First-principles data

In2Ga2SbP3 (Fmm2) | PET-MAD-S 1.6 (machine-learned potential) | E_f: -0.33 eV per atom
PtCoCuNi5 (I212121) | DFT-PBE | E_f: -0.01 eV per atom